Formula, Space group, Theory, ω_p [eV], r.m.s. Fermi speed [×10⁵ m/s], Electrical resistivity times electron MFP [×10⁻¹⁶ Ω m²], Lowest Drude plasma frequency [eV], Maximum Drude plasma frequency [eV], Resistivity × MFP along the best axis [×10⁻¹⁶ Ω m²]
BaCuAgSb2, P4/nmm, r2SCAN+rVV10, 4.20, 6.96, 21.2, 2.33, 4.87, 16.0
SrMgPd4Sb2, R-3m, r2SCAN, 4.41, 6.05, 17.2, 1.61, 5.28, 12.6